DFT results

## germanium atom hopping via Si⁰–C–NH, with carbon in place of Si⁺ and NH in place of oxygen, in model A of the +1.4%-strained Si(110)–SiO<sub>2</sub> interface (entry no. 46, Si–Si distance 2.36 Å, Si–O–Si angle 146°)
r2SCAN (VASP, on a learned potential's structure, spin orbit: False) results
reaction energy of the hop: -1.36 eV
migration barrier E<sub>m</sub>: 1.30 eV